DFT results

| Formula | Symmetry | System | Theory | Remark | Result |
|---|---|---|---|---|---|
| InGaZnO4 (amorphous) | - | Zn atom (bonded to 4 O at 1.94 to 2.00 Å), defect-free, melt-quenched sample 8 | HSE06 on r²SCAN geometries | such values missed their lab check; a learned potential made the glass | quadrupole coupling C_Q of ⁶⁷Zn 17.2 MHz |
| one adsorbed Cu atom at an A-type step (square, {100}-like step face) on Cu(111) | - | - | r²SCAN+rVV10 | this method missed its lab check on barriers | hopping barrier on the upper terrace 0.065 eV; hopping barrier along the step's foot 0.348 eV; barrier for descending the step by a hop, from its upper edge 0.638 eV; Ehrlich-Schwoebel barrier by a hop (descent saddle less terrace saddle) 0.576 eV; barrier for descending the step by exchange, from its upper edge 0.431 eV; Ehrlich-Schwoebel barrier by exchange (descent saddle less terrace saddle) 0.369 eV |
| the aqueous cleavage of the Si-O bond of Si(OH)3-OGa(OH)2(H2O) (a cluster model of a silicate of Ga) by F⁻ | - | 3 further explicit waters, etchant at 1 mol/L, associative path | ωB97M-V/C-PCM//B3LYP-D4 | this method missed its lab check; the change with temperature is unreliable; a lower path may exist; the metal has fewer neighbors than in many solids, so may react far more easily than its film; the metal may hold too few waters; forms with a further bridge, which can be much lower, were left out | log10 of the Eyring rate per bond in s⁻¹ (80 °C, 1 mol/L of etchant) 3.2 |
| Ti(0001) with a terrace F density of 0.8 per nm² | - | etch step *TiF3 + *F → TiF4(g) (the Ti is an adatom, and takes F from the terrace), surface unit cell of 1.19 nm² | RPBE//r²SCAN+rVV10 | not checked against measurements; its electronic state is in doubt; r2SCAN+rVV10's magnetism here may be an artefact | reaction energy (to the separated products) 2.31 eV; reaction energy (to the adsorbed products, before desorption) 0.39 eV; desorption energy of the gaseous product 1.93 eV; reaction energy (to the adsorbed product in its lowest form found) -0.01 eV; desorption energy of the gaseous product (from its lowest adsorbed form found) 2.32 eV |
| amorphous GaZnO_x (Ga/Zn = 1/5) | - | O atom (neighbours Ga at 1.87 Å (which has 3 O), Zn at 1.92 Å (4 O), Zn at 2.06 Å (4 O), Zn at 2.19 Å (4 O); 2.81 Å from the defect) at an O vacancy (charge +1; the missing O was bonded to 2 Ga and 1 Zn; nearest metals Ga at 1.6 Å, Zn at 2.0 Å, Ga at 2.9 Å, Zn at 3.0 Å and Ga at 3.4 Å) | LAK on r²SCAN geometries | not checked against measurements; a learned potential made the glass; this form is never the stable one in HSE06 | isotropic ¹⁷O hyperfine coupling -60.5 MHz; principal ¹⁷O hyperfine value (smallest in size) -48.0 MHz; principal ¹⁷O hyperfine value (middle in size) -48.2 MHz; principal ¹⁷O hyperfine value (largest in size) -85.2 MHz |
| SiH3SiH2SiH2 adsorbed on (111)-oriented NiSi with Ni/Si termination after predeposition of 2.6 Si atoms/nm² | - | 1.16 nm² surface supercell | r²SCAN+rVV10//rev-vdW-DF2 | the same calculation in rev-vdW-DF2 missed its lab check on clean surfaces | formation energy (against SiH4(g) and H2(g)) -0.83 eV; change in adsorption energy from the clean surface (positive if weaker) 0.34 eV |
| β-Si3N4 | P63/m | Cr on Si's site, charge 0, spin 1, about Cs symmetry, nucleus: N with 2 Si at 1.71 to 1.72 Å and 1 Cr at 1.84 Å, 1.84 Å from the atom with the most spin, mean of 2 alike | DD-PBE0 on HSE06 geometries | - | isotropic ¹⁴N hyperfine coupling a -4.38 MHz; axial ¹⁴N hyperfine coupling b (A∥ = a + 2b) 1.02 MHz; quadrupole coupling eQVzz/h of ¹⁴N -1.71 MHz; net spin on the atom (in its Voronoi cell) 0.021 electrons |
| wurtzite GaN | P63mc | interstitial N, net spin 1 μB at charge +2 and 2 μB at charge +1 | DD-r²SCAN | such barriers missed their lab check, and real ones can be far lower | Marcus capture barrier (electron capture at charge +2) 1.29 eV; classical capture barrier from the configuration-coordinate curves (hole capture at charge +1) 0.07 eV; Marcus capture barrier (hole capture at charge +1) 0.08 eV |
| gas-phase ion-pair formation e⁻ + SiF3(OEt) → SiF3⁻ + OEt⁺ (rearranged) + e⁻ | - | - | CCSD(T)//ωB97X-D3(BJ) | not checked against measurements | thermochemical threshold energy at 0 K 9.42 eV |
| bare W(110) surface | - | N atom (in C5H16NSi2; bonded to H and 2 Si, and to W of the surface) of reacted SiMe3(NHSiMe3) (split into C5H16NSi2 (on W) and CH3 (on W)), θ = 0.88 nm⁻² | RPBE ΔSCF on r²SCAN+rVV10 geometries | not checked against measurements; other products may be lower | core-level N 1s binding-energy shift (relative to N bonded to H and 2 Si in gaseous SiMe3(NHSiMe3), after adding the adsorbate-free surface's work function) -0.07 eV |
| amorphous multicomponent oxide with In, Ga and Zn cations in a mole ratio of 5:1:3 | - | Zn atom (bonded to 5 O; to 4 O without the defect; 2.12 Å from the defect) at an O vacancy (charge +2; the missing O was bonded to 3 In and 1 Zn; nearest metals Zn at 2.1 Å, In at 2.5 Å, In at 2.8 Å, In at 2.9 Å and Zn at 3.2 Å) | r2SCAN | not checked against measurements; a learned potential made the glass; includes a lasting rearrangement of the glass; without the cell's charged background, about 0.2 eV higher per unit of positive charge; with the core hole its sign may differ | initial-state Zn 1s binding-energy shift (relative to its element's mean in the defect-free film) -0.17 eV; initial-state Zn 1s binding-energy shift (relative to the same atom without the defect) -0.30 eV |
| Σ51 (551)[1-10] symmetric tilt grain boundary in fcc Au | - | - | LAK + Landauer transport | the same calculation in r2SCAN missed its lab check; a lower structure may exist | specific resistance 0.147 fΩ m²; mean electron reflection probability 11.7 %; Landauer conductance per area 0.7950 ×10¹⁵ S/m² |